## thermal ALD of Rh on Rh(111) from Rh(MeCp)(chd), then (CH3)3CNH2, doses: 10 Pa for 2 s then 100 Pa for 10 s, with 5 s purges, chd: 1,3-cyclohexadiene
a mean-field microkinetic model on RPBE//rev-vdW-DF2 (worse than guessing on published processes) results
remark: this model missed its lab check; the model has no sink for the precursor's carbon, so any that stays limits growth; no growth of Rh, with solid C favoured; that may be false, as this functional puts deposition too far uphill
net GPC (Rh, 400 °C): 0.00 atoms/nm²